Calculated properties

Within transition-state theory on rev-vdW-DF2//r²SCAN+rVV10, the reaction Hf(NMe2)4 → HfC8H24N4* (in which the surface's N-Si bond parts; Hf(NMe2)4 = tetrakis(dimethylamido)hafnium) on amorphous Si3N4 with 4.3 NH2 and 4.3 NH per nm² (1.16 nm² cell, gas at 10 Pa) (remark: this method missed its lab check on sticking probabilities; its edge-sharing tetrahedra may be unusually reactive; one patch of a glass that a learned potential made; the adsorbed molecule has a nearly broken bond; the slab has a lower form; with estimated vibrations) is found to have a common logarithm of the forward reaction rate coefficient (per second, from the adsorbed state) at 250 °C of 1.2.

Within transition-state theory on HSE06-D3(BJ)//r²SCAN+rVV10, the reaction Mo(CO)6 → Mo(CO)5* + CO at a full inhibitor layer of butylphosphonic acid (bound by BuPO3H2 + OH* → PC4H10O3* + H2O; 5.4 per nm²) on amorphous Al2O3 surface with an OH density of 7.2 nm⁻² (lateral cell area 1.11 nm², under 10 Pa of gas) (remark: not checked against measurements; a structure isn't fully relaxed; from a constrained structure, not a true saddle; one patch of a glass that a learned potential made; the reference layer relaxed to a lower form; the slab has a lower form; with estimated vibrations) is found to have a common logarithm of the forward reaction rate coefficient (per second, from the adsorbed state) at 250 °C of -110.9.

Within transition-state theory on rev-vdW-DF2//r²SCAN+rVV10, the reaction Mo(NtBu)2(NMe2)2 → Mo(NtBu)(NMe2)2* + NtBu* (Mo(NtBu)2(NMe2)2 = bis(tert-butylimido)bis(dimethylamido)molybdenum) at a full inhibitor layer of ethanol (bound by EtOH → C2H5O* + ½ H2; 6.7 per nm²), less one molecule per cell, on clean tungsten (110) surface (lateral cell area 1.48 nm², under 10 Pa of gas) (remark: not checked against measurements; from a constrained structure, not a true saddle; its electronic state is in doubt; the reference layer relaxed to a lower form; with estimated vibrations) is found to have a common logarithm of the forward reaction rate coefficient (per second, from the adsorbed state) at 250 °C of -49.0.

Within transition-state theory on optB88-vdW//r²SCAN+rVV10, the reaction [C2H3O2]* + Hf(NO3)4 → NO3* + [C2H3O2]Hf(NO3)3* at a full inhibitor layer of acetic acid (bound by AcOH → C2H3O2* + ½ H2; 6.7 per nm²), less one molecule per cell, on bare Cu(111) (1.48 nm² cell, gas at 10 Pa) (remark: not checked against measurements; from a constrained structure, not a true saddle; the top may be a constrained point on the way into the layer; with estimated vibrations) is found to have a common logarithm of the forward reaction rate coefficient (per second, from the adsorbed state) at 250 °C of 9.9.

Within transition-state theory on ωB97M-V//r²SCAN+rVV10, the reaction AsH3 → AsH2* + H* (with the H going to the surface's O, opening one of the surface's Si-O bonds) on SiOCH, modeled as methylated amorphous SiO2 with 2.8 Si-CH3 and 1.4 OH per nm² (lateral cell area 1.45 nm², under 10 Pa of gas) (remark: r2SCAN+rVV10 missed its lab check on sticking probabilities; a lower path may exist; one patch of a glass that a learned potential made; the slab may have a lower form; with estimated vibrations) is found to have a common logarithm of the forward reaction rate coefficient (per second, from the adsorbed state) at 250 °C of -15.6.

Within transition-state theory on optB88-vdW//r²SCAN+rVV10, the reaction [C4H12NSi]* + Hf(NMe2)4 → NMe2* + [C4H12NSi]Hf(NMe2)3* (Hf(NMe2)4 = tetrakis(dimethylamido)hafnium) at a full inhibitor layer of bis(dimethylamino)dimethylsilane (bound by SiMe2(NMe2)2 → SiC4H12N* + C2H6N*; 1.1 per nm²), less one molecule per cell, on clean TiN(100) (lateral cell area 1.78 nm², under 10 Pa of gas) (remark: not checked against measurements; from a constrained structure, not a true saddle; its electronic state is in doubt; with estimated vibrations) is found to have a common logarithm of the forward reaction rate coefficient (per second, from the adsorbed state) at 250 °C of -35.2.

Within transition-state theory on optB88-vdW//r²SCAN+rVV10, the reaction [C5H6O2]H* + Ru(EtCp)(dmpd) → [C5H6O2]Ru(EtCp)* + Hdmpd (Ru(EtCp)(dmpd) = (2,4-dimethylpentadienyl)(ethylcyclopentadienyl)ruthenium) at a full inhibitor layer of acetylacetone (enol) (bound by Hacac → C5H7O2* + ½ H2; 2.5 per nm²) on bare Ru(0001) (1.57 nm² cell, gas at 10 Pa) (remark: not checked against measurements; from a constrained structure, not a true saddle; the top may be a constrained point on the way into the layer; with estimated vibrations) is found to have a common logarithm of the forward reaction rate coefficient (per second, from the adsorbed state) at 250 °C of -4.6.

The reaction [C4H9S]* + HfCl4 → Cl* + [C4H9S]HfCl3 at a full inhibitor layer of butanethiol (bound by BuSH + OH* → C4H9S* + H2O; 3.3 per nm²), less one molecule per cell, on amorphous HfO2 surface with an OH density of 6.7 nm⁻² (lateral cell area 1.19 nm², under 10 Pa of gas) was studied in transition-state theory on HSE06-D3(BJ)//r²SCAN+rVV10 (remark: not checked against measurements; from a constrained structure, not a true saddle; one patch of a glass that a learned potential made; the constraint may raise the top; with estimated vibrations), where its common logarithm of the forward reaction rate coefficient (per second, from the adsorbed state) at 250 °C equals 5.8.

The reaction [C5H13O2Si]* + Ru(EtCp)2 → EtCp* + [C5H13O2Si]Ru(EtCp)* (Ru(EtCp)2 = bis(ethylcyclopentadienyl)ruthenium) at a full inhibitor layer of trimethoxy(propyl)silane (bound by Si(nPr)(OMe)3 + H* → SiC5H13O2* + CH4O; 2.3 per nm²) on hydroxylated monoclinic ZrO2(-111), with 4.5 bridging OH per nm² (1.33 nm² cell, gas at 10 Pa) was studied in transition-state theory on optB88-vdW//r²SCAN+rVV10 (remark: not checked against measurements; from a constrained structure, not a true saddle; with estimated vibrations), where its common logarithm of the forward reaction rate coefficient (per second, from the adsorbed state) at 250 °C equals -37.1.

Within transition-state theory on HSE06-D3(BJ)//r²SCAN+rVV10, the reaction Si-H* + aniline → Si-NHPh* + H2 on Si(100)-(2×1), with one H on each dimer atom (1.18 nm² cell, gas at 10 Pa) (remark: r2SCAN+rVV10 missed its lab check on sticking probabilities; a lower path may exist; with estimated vibrations) is found to have a common logarithm of the forward reaction rate coefficient (per second, from the adsorbed state) at 250 °C of -4.1.

Within transition-state theory on HSE06-D3(BJ)//r²SCAN+rVV10, the reaction O-H* + Ru(tmm)(CO)3 → O-Ru(CO)3(tmm·H)* (Ru(tmm)(CO)3 = tricarbonyl(trimethylenemethane)ruthenium) at a full inhibitor layer of bis(dimethylamino)dimethylsilane (bound by SiMe2(NMe2)2 + H* → SiC4H12N* + C2H7N; 1.4 per nm²), less one molecule per cell, on Cu native-oxide surrogate, Cu2O(100) with 5.6 bridging OH per square nanometer (lateral cell area 1.43 nm², under 10 Pa of gas) (remark: not checked against measurements; with estimated vibrations) is found to have a common logarithm of the forward reaction rate coefficient (per second, from the adsorbed state) at 250 °C of 4.0.